Compound	System	Functional	Remark	TS bond length of the new H-C bond [angstrom]	TS bond length of the new In-O bond [angstrom]	TS bond length of the scissile O-H bond [angstrom]	In-C distance at the transition state (a bond that the reaction breaks, shortest of 5) [Å]	In-C distance at the transition state (a bond that the reaction breaks, longest of 5) [Å]	Lower limit of the transition-state imaginary vibrational frequency [cm-1]
InGaZnO4 (amorphous, OH coverage 6.9 nm⁻²)	reaction O-H* + InCp → O-In* + CpH (first ligand exchange), cell area 1.16 nm²	r2SCAN+rVV10	one patch of a glass that a learned potential made	1.37	2.37	1.29	2.76	3.61	1051